Ga6AlP6As [R3m, No. 160], pressure: 2 GPa
functional: hybrid DFT (HSE06)
volume change: -2.104 %

Hf3RuRh2 [P4/mmm, No. 123], pressure: 12 GPa
functional: DFT (r2SCAN)
volume change: -5.214 %

cinnabar (HgS), pressure: 0.5 GPa
functional: HSE06+D3
volume change: -3.213 %

Hf4SnS9Se [P3m1, No. 156], pressure: 4 GPa
functional: HSE06+D3
volume change: -10.53 %

ScFe2Ga4 [I4/mmm], at 8 GPa
functional: DFT (PBEsol)
volume change: -5.370 %

BaSrRu2O6 [P6_3/mmc, No. 194], pressure: 6 GPa
functional: DFT (r2SCAN)
volume change: -3.821 %

Ga5Al3TeSe7 [P3m1, No. 156], pressure: 6 GPa
functional: HSE06+D3
volume change: -14.06 %

Ga3AlTeSe3 [P3m1, No. 156], pressure: 2 GPa
functional: HSE06+D3
volume change: -6.957 %

Rh2Co3 [I4/mmm, No. 139], pressure: 2 GPa
functional: DFT (PBEsol)
volume change: -0.804 %

In2Al5P3As4 [R3m, No. 160], pressure: 3 GPa
functional: DFT (r2SCAN)
volume change: -3.610 %

O [P42/mnm], at 6 GPa
functional: HSE06+D3
volume change: -33.67 %

AsCl3 [R-3], at 1.5 GPa
functional: HSE06+D3
volume change: -19.55 %